We ran PET-OMat-S (machine-learned potential) on a neutral Ir vacancy in TaIrRh (space group P63/mmc) (36-atom cell, from the pure elements) and found that its defect formation energy is 2.86 eV.

When neutral V_Pd in La2PdAgGe2 (space group P-6m2) (24-atom cell, μi = μi(pure element)) is calculated with r2SCAN+SOC (remark: doubtful: it includes the strain energy of another functional's geometry), the defect formation energy is 1.72 eV.